Relaxed structures from a DFT study of these cases:
- the Cl-H pair (Cl off-centre on a vacant Ru site and interstitial H) in Ru (P63/mmc); 96-site supercell
- Cl off-centre on a vacant Ru site in Ru (P63/mmc); 96-site supercell
- interstitial H in Ru (P63/mmc); 96-site supercell

They can include metastable forms, forms that only their symmetry keeps from distorting, and reference structures, such as a clean host or a free molecule. Many lattices were held, and may come from another functional. Learned potentials proposed many of the starting structures, and made any amorphous part.

A supercell with Cl in place of Ru and interstitial H (1 Cl, 1 H and 95 Ru atoms), relaxed in r2SCAN:
97
Lattice="10.8325 0 0 -5.4162 9.3812 0 0 0 12.8055" pbc="T T T"
Cl 0 1.698 0.48
Ru 2.776 1.566 1.081
Ru 5.416 1.555 1.065
Ru 8.057 1.566 1.081
Ru 4.06 3.906 1.072
Ru 6.773 3.906 1.072
Ru -1.387 3.96 1.082
Ru 1.387 3.96 1.082
Ru 0 6.249 1.069
Ru 5.416 6.247 1.066
Ru -2.7 6.253 1.064
Ru 2.7 6.253 1.064
Ru -4.02 8.53 1.07
Ru 4.021 8.53 1.07
Ru -1.358 8.6 1.069
Ru 1.358 8.6 1.069
H 0 0.031 2.167
Ru 1.377 0.789 3.248
Ru 4.066 0.78 3.212
Ru 6.766 0.78 3.212
Ru 9.455 0.789 3.248
Ru 0 3.133 3.237
Ru 2.697 3.117 3.197
Ru 5.416 3.126 3.208
Ru 8.136 3.117 3.197
Ru -1.358 5.475 3.21
Ru 1.358 5.475 3.21
Ru 4.064 5.469 3.208
Ru 6.769 5.469 3.208
Ru -2.699 7.808 3.212
Ru 0 7.817 3.202
Ru 2.699 7.808 3.212
Ru 5.416 7.791 3.22
Ru 0 1.566 5.319
Ru 2.715 1.563 5.346
Ru 5.416 1.563 5.341
Ru 8.118 1.563 5.346
Ru -1.354 3.912 5.34
Ru 1.354 3.912 5.34
Ru 4.061 3.908 5.334
Ru 6.772 3.908 5.334
Ru 5.416 6.249 5.339
Ru -2.709 6.252 5.342
Ru 0 6.254 5.334
Ru 2.709 6.252 5.342
Ru -4.055 8.594 5.347
Ru -1.354 8.599 5.336
Ru 1.354 8.599 5.336
Ru 4.056 8.594 5.347
Ru 1.358 0.782 7.468
Ru 4.064 0.781 7.473
Ru 6.768 0.781 7.473
Ru 9.475 0.782 7.468
Ru 0 3.131 7.463
Ru 2.709 3.127 7.454
Ru 5.416 3.129 7.47
Ru 8.123 3.127 7.454
Ru -1.354 5.477 7.472
Ru 1.354 5.477 7.472
Ru 4.064 5.471 7.471
Ru 6.768 5.471 7.471
Ru -2.706 7.818 7.472
Ru 0 7.819 7.468
Ru 2.706 7.818 7.472
Ru 5.416 7.818 7.458
Ru 0 1.566 9.579
Ru 2.713 1.568 9.601
Ru 5.416 1.567 9.599
Ru 8.12 1.568 9.601
Ru -1.366 3.92 9.589
Ru 1.366 3.92 9.589
Ru 4.061 3.908 9.599
Ru 6.771 3.908 9.599
Ru -2.711 6.258 9.598
Ru 0 6.262 9.599
Ru 2.711 6.258 9.598
Ru 5.416 6.257 9.602
Ru -4.062 8.596 9.601
Ru -1.351 8.6 9.601
Ru 1.351 8.6 9.601
Ru 4.063 8.596 9.601
Ru 1.413 0.749 11.712
Ru 9.42 0.749 11.712
Ru 4.064 0.782 11.731
Ru 6.769 0.782 11.731
Ru 2.715 3.132 11.739
Ru 5.416 3.13 11.735
Ru 8.117 3.132 11.739
Ru 0 3.236 11.667
Ru -1.357 5.48 11.728
Ru 1.357 5.48 11.728
Ru 4.063 5.47 11.734
Ru 6.77 5.47 11.734
Ru -2.709 7.82 11.731
Ru 0 7.82 11.736
Ru 2.709 7.82 11.731
Ru 5.416 7.81 11.737

A supercell with Cl in place of Ru and interstitial H (1 Cl, 1 H and 95 Ru atoms), relaxed in r2SCAN:
97
Lattice="10.8325 0 0 -5.4162 9.3812 0 0 0 12.8055" pbc="T T T"
Cl 0 1.561 0.521
Ru 0 6.277 1.047
Ru 2.773 1.569 1.084
Ru 5.416 1.557 1.063
Ru 8.059 1.569 1.084
Ru 4.063 3.908 1.07
Ru 6.769 3.908 1.07
Ru -1.424 3.951 1.058
Ru 1.424 3.951 1.058
Ru -2.712 6.264 1.059
Ru 2.712 6.264 1.059
Ru 5.416 6.257 1.072
Ru -4.032 8.547 1.087
Ru 4.032 8.547 1.087
Ru -1.357 8.601 1.069
Ru 1.357 8.601 1.069
H 0 4.642 2.126
Ru 1.356 0.782 3.239
Ru 4.067 0.781 3.21
Ru 6.765 0.781 3.21
Ru 9.476 0.782 3.239
Ru 2.707 3.117 3.199
Ru 5.416 3.129 3.208
Ru 8.126 3.117 3.199
Ru -1.382 5.492 3.23
Ru 1.382 5.492 3.23
Ru 4.063 5.473 3.209
Ru 6.77 5.473 3.209
Ru -2.705 7.811 3.211
Ru 0 7.824 3.206
Ru 2.705 7.811 3.211
Ru 5.416 7.83 3.197
Ru 0 3.093 3.258
Ru 0 1.556 5.325
Ru 2.712 1.561 5.34
Ru 5.416 1.564 5.341
Ru 8.121 1.561 5.34
Ru -1.358 3.908 5.344
Ru 1.358 3.908 5.344
Ru 4.062 3.907 5.335
Ru 6.77 3.907 5.335
Ru -2.712 6.254 5.346
Ru 0 6.257 5.34
Ru 2.712 6.254 5.346
Ru 5.416 6.254 5.334
Ru -4.058 8.597 5.341
Ru -1.354 8.6 5.336
Ru 1.355 8.6 5.336
Ru 4.058 8.597 5.341
Ru 1.358 0.778 7.468
Ru 4.064 0.78 7.473
Ru 6.769 0.78 7.473
Ru 9.475 0.778 7.468
Ru 0 3.129 7.466
Ru 2.709 3.126 7.454
Ru 5.416 3.129 7.471
Ru 8.124 3.126 7.454
Ru -1.355 5.474 7.473
Ru 1.355 5.474 7.473
Ru 4.065 5.471 7.471
Ru 6.768 5.471 7.471
Ru -2.706 7.816 7.473
Ru 0 7.818 7.467
Ru 2.706 7.816 7.473
Ru 5.416 7.817 7.455
Ru 0 1.563 9.582
Ru 2.715 1.566 9.598
Ru 5.416 1.565 9.597
Ru 8.118 1.566 9.598
Ru -1.361 3.911 9.598
Ru 1.361 3.911 9.598
Ru 4.061 3.907 9.599
Ru 6.772 3.907 9.599
Ru -2.71 6.254 9.597
Ru 0 6.259 9.599
Ru 2.71 6.254 9.597
Ru 5.416 6.257 9.6
Ru -4.062 8.591 9.6
Ru -1.35 8.597 9.601
Ru 1.35 8.597 9.601
Ru 4.062 8.591 9.6
Ru 1.418 0.745 11.704
Ru 9.415 0.745 11.704
Ru 4.064 0.781 11.73
Ru 6.769 0.781 11.73
Ru 2.717 3.128 11.736
Ru 5.416 3.13 11.732
Ru 8.115 3.128 11.736
Ru 0 3.198 11.699
Ru -1.359 5.478 11.724
Ru 1.359 5.478 11.724
Ru 4.065 5.473 11.733
Ru 6.767 5.473 11.733
Ru -2.708 7.819 11.73
Ru 0 7.82 11.73
Ru 2.708 7.819 11.73
Ru 5.416 7.813 11.744

A supercell with Cl in place of Ru and interstitial H (1 Cl, 1 H and 95 Ru atoms), relaxed in r2SCAN:
97
Lattice="10.8325 0 0 -5.4162 9.3812 0 0 0 12.8055" pbc="T T T"
Cl 0.006 1.567 0.516
Ru 2.769 1.565 1.085
Ru 5.412 1.558 1.058
Ru 8.061 1.572 1.079
Ru 4.061 3.908 1.071
Ru 6.771 3.91 1.069
Ru -1.388 3.962 1.084
Ru 1.386 3.961 1.085
Ru -0.001 6.249 1.068
Ru -2.703 6.257 1.065
Ru 2.701 6.253 1.058
Ru 5.417 6.254 1.069
Ru -4.033 8.543 1.084
Ru 4.037 8.54 1.079
Ru -1.359 8.601 1.068
Ru 1.353 8.599 1.064
Ru 1.353 0.78 3.236
Ru 4.068 0.782 3.21
Ru 6.733 0.798 3.19
Ru 9.51 0.8 3.204
Ru -0.002 3.128 3.236
Ru 2.698 3.121 3.195
Ru 5.415 3.127 3.207
Ru 8.133 3.132 3.191
Ru -1.356 5.477 3.212
Ru 1.357 5.478 3.21
Ru 4.061 5.472 3.207
Ru 6.768 5.471 3.209
Ru -2.705 7.813 3.212
Ru -0.008 7.813 3.199
Ru 2.704 7.777 3.19
Ru 5.425 7.823 3.191
H 8.128 0.002 4.227
Ru 0.008 1.568 5.319
Ru 2.711 1.56 5.339
Ru 5.409 1.57 5.347
Ru -1.356 3.912 5.341
Ru 1.353 3.913 5.339
Ru 4.062 3.909 5.334
Ru 6.772 3.908 5.334
Ru 2.71 6.244 5.347
Ru -2.709 6.254 5.342
Ru 0 6.255 5.336
Ru 5.416 6.257 5.334
Ru -4.06 8.596 5.341
Ru -1.353 8.599 5.336
Ru 8.125 1.595 5.361
Ru 1.33 8.585 5.356
Ru 4.089 8.584 5.361
Ru 1.358 0.781 7.467
Ru 4.063 0.781 7.474
Ru 6.765 0.783 7.477
Ru 9.481 0.783 7.47
Ru 0.001 3.131 7.467
Ru 2.708 3.127 7.454
Ru 5.415 3.13 7.472
Ru 8.125 3.131 7.46
Ru -1.353 5.474 7.473
Ru 1.354 5.473 7.474
Ru 4.064 5.47 7.472
Ru 6.768 5.471 7.471
Ru -2.706 7.818 7.473
Ru -0.002 7.816 7.472
Ru 2.707 7.813 7.477
Ru 5.42 7.816 7.46
Ru 0.001 1.564 9.581
Ru 2.715 1.567 9.599
Ru 5.416 1.566 9.598
Ru 8.119 1.568 9.6
Ru -1.36 3.913 9.599
Ru 1.361 3.913 9.599
Ru 4.059 3.907 9.601
Ru 6.773 3.908 9.599
Ru -2.709 6.254 9.597
Ru 0 6.258 9.601
Ru 2.71 6.253 9.598
Ru 5.417 6.257 9.599
Ru -4.061 8.592 9.599
Ru -1.351 8.597 9.601
Ru 1.35 8.597 9.601
Ru 4.063 8.593 9.6
Ru 1.419 0.745 11.702
Ru 9.416 0.745 11.706
Ru 4.062 0.781 11.731
Ru 6.769 0.782 11.731
Ru 2.712 3.13 11.743
Ru 5.416 3.129 11.734
Ru 8.12 3.131 11.742
Ru 0 3.202 11.702
Ru -1.355 5.474 11.731
Ru 1.354 5.473 11.731
Ru 4.064 5.471 11.734
Ru 6.769 5.472 11.733
Ru -2.707 7.817 11.731
Ru 0 7.818 11.736
Ru 2.708 7.817 11.731
Ru 5.417 7.812 11.742

A supercell with Cl in place of Ru and interstitial H (1 Cl, 1 H and 95 Ru atoms), relaxed in r2SCAN:
97
Lattice="10.8325 0 0 -5.4162 9.3812 0 0 0 12.8055" pbc="T T T"
Cl 0 1.564 0.416
Ru 2.775 1.566 1.08
Ru 5.416 1.555 1.066
Ru 8.058 1.566 1.08
Ru 4.061 3.908 1.07
Ru 6.772 3.908 1.07
Ru -1.389 3.966 1.08
Ru 1.389 3.966 1.08
Ru 0 6.248 1.069
Ru -2.701 6.258 1.066
Ru 2.701 6.258 1.066
Ru 5.416 6.256 1.07
Ru -4.031 8.54 1.08
Ru 4.031 8.54 1.08
Ru -1.359 8.602 1.069
Ru 1.359 8.602 1.069
H 0 1.564 2.551
Ru 1.407 0.751 3.25
Ru 4.065 0.784 3.211
Ru 6.768 0.784 3.211
Ru 9.425 0.751 3.25
Ru 2.701 3.123 3.197
Ru 5.416 3.128 3.207
Ru 8.131 3.123 3.197
Ru 0 3.188 3.25
Ru -1.357 5.474 3.211
Ru 1.357 5.474 3.211
Ru 4.063 5.472 3.207
Ru 6.769 5.472 3.207
Ru -2.709 7.814 3.211
Ru 0 7.818 3.203
Ru 2.709 7.814 3.211
Ru 5.416 7.826 3.197
Ru 0 1.564 5.318
Ru 5.416 1.565 5.341
Ru 4.062 3.909 5.333
Ru 6.771 3.909 5.333
Ru -2.709 6.254 5.341
Ru 0 6.254 5.336
Ru 2.709 6.254 5.341
Ru 5.416 6.255 5.333
Ru -1.355 8.6 5.336
Ru 1.355 8.6 5.336
Ru 2.719 1.566 5.352
Ru 8.113 1.566 5.352
Ru -1.361 3.917 5.352
Ru 1.361 3.917 5.352
Ru -4.058 8.589 5.352
Ru 4.058 8.589 5.352
Ru 1.357 0.78 7.464
Ru 4.066 0.78 7.473
Ru 6.766 0.78 7.473
Ru 9.475 0.78 7.464
Ru 0 3.131 7.464
Ru 2.71 3.128 7.456
Ru 5.416 3.13 7.47
Ru 8.123 3.128 7.456
Ru -1.354 5.477 7.473
Ru 1.354 5.477 7.473
Ru 4.065 5.471 7.47
Ru 6.768 5.471 7.47
Ru -2.704 7.815 7.473
Ru 0 7.818 7.468
Ru 2.704 7.815 7.473
Ru 5.416 7.816 7.456
Ru 0 1.564 9.573
Ru 2.717 1.568 9.593
Ru 5.416 1.566 9.598
Ru 8.115 1.568 9.593
Ru -1.362 3.915 9.593
Ru 1.362 3.915 9.593
Ru 4.061 3.908 9.599
Ru 6.772 3.908 9.599
Ru -2.71 6.253 9.598
Ru 0 6.259 9.601
Ru 2.71 6.253 9.598
Ru 5.416 6.256 9.599
Ru -4.061 8.589 9.593
Ru -1.35 8.597 9.601
Ru 1.35 8.597 9.601
Ru 4.061 8.589 9.593
Ru 1.436 0.735 11.687
Ru 9.397 0.735 11.687
Ru 4.065 0.782 11.73
Ru 6.768 0.782 11.73
Ru 2.714 3.131 11.741
Ru 5.416 3.129 11.736
Ru 8.118 3.131 11.741
Ru 0 3.221 11.687
Ru -1.355 5.475 11.73
Ru 1.355 5.475 11.73
Ru 4.063 5.472 11.736
Ru 6.769 5.472 11.736
Ru -2.707 7.815 11.73
Ru 0 7.818 11.737
Ru 2.707 7.815 11.73
Ru 5.416 7.81 11.741

A supercell with Cl in place of Ru and interstitial H (1 Cl, 1 H and 95 Ru atoms), relaxed in r2SCAN:
97
Lattice="10.8325 0 0 -5.4162 9.3812 0 0 0 12.8055" pbc="T T T"
Cl -0.005 1.566 0.515
Ru 2.773 1.566 1.085
Ru 5.414 1.556 1.063
Ru 8.058 1.562 1.081
Ru 4.062 3.907 1.071
Ru 6.769 3.91 1.062
Ru -1.385 3.967 1.081
Ru 1.394 3.965 1.078
Ru -2.702 6.26 1.063
Ru 0.001 6.252 1.068
Ru 2.703 6.257 1.064
Ru 5.418 6.255 1.071
Ru -4.032 8.542 1.085
Ru 4.034 8.537 1.078
Ru -1.357 8.601 1.07
Ru 1.357 8.6 1.068
Ru 9.48 0.737 3.212
Ru 1.362 0.777 3.228
Ru 4.068 0.782 3.212
Ru 6.756 0.777 3.207
Ru 0.039 3.148 3.212
Ru 2.698 3.123 3.195
Ru 5.42 3.129 3.208
Ru 8.103 3.139 3.171
Ru -1.357 5.487 3.207
Ru 1.358 5.477 3.21
Ru 4.064 5.471 3.208
Ru 6.77 5.468 3.208
Ru -2.705 7.812 3.212
Ru 0 7.818 3.203
Ru 2.706 7.812 3.21
Ru 5.415 7.828 3.195
H 9.476 2.347 4.244
Ru 0.026 1.548 5.333
Ru 2.709 1.561 5.34
Ru 5.417 1.565 5.342
Ru 1.36 3.917 5.343
Ru 4.061 3.908 5.333
Ru 6.763 3.913 5.34
Ru -2.709 6.253 5.342
Ru -0.002 6.253 5.336
Ru 2.708 6.254 5.341
Ru 5.417 6.255 5.333
Ru -4.059 8.6 5.34
Ru -1.356 8.6 5.336
Ru 1.354 8.601 5.336
Ru 4.058 8.59 5.343
Ru 8.094 1.548 5.362
Ru -1.356 3.943 5.362
Ru 1.358 0.779 7.47
Ru 4.063 0.782 7.473
Ru 6.765 0.779 7.477
Ru 9.475 0.776 7.472
Ru 0.004 3.133 7.472
Ru 2.708 3.128 7.454
Ru 5.414 3.13 7.473
Ru 8.12 3.129 7.462
Ru -1.354 5.478 7.477
Ru 1.354 5.475 7.474
Ru 4.063 5.472 7.471
Ru 6.766 5.473 7.473
Ru -2.708 7.817 7.473
Ru 0 7.818 7.467
Ru 2.706 7.816 7.474
Ru 5.416 7.818 7.454
Ru 0.001 1.563 9.583
Ru 2.714 1.567 9.6
Ru 5.416 1.565 9.598
Ru 8.117 1.566 9.6
Ru -1.36 3.914 9.6
Ru 1.361 3.913 9.599
Ru 4.059 3.908 9.601
Ru 6.772 3.908 9.6
Ru -2.709 6.254 9.598
Ru 0 6.259 9.601
Ru 2.71 6.253 9.598
Ru 5.416 6.257 9.601
Ru -4.062 8.593 9.6
Ru -1.351 8.598 9.6
Ru 1.35 8.597 9.601
Ru 4.062 8.591 9.599
Ru 1.419 0.744 11.706
Ru 9.414 0.743 11.703
Ru 4.063 0.781 11.731
Ru 6.769 0.781 11.732
Ru 2.714 3.13 11.742
Ru 5.416 3.128 11.734
Ru 8.119 3.13 11.741
Ru 0.001 3.202 11.703
Ru -1.354 5.474 11.732
Ru 1.355 5.474 11.73
Ru 4.064 5.471 11.735
Ru 6.769 5.472 11.734
Ru -2.707 7.817 11.731
Ru 0 7.818 11.735
Ru 2.707 7.816 11.73
Ru 5.417 7.812 11.742
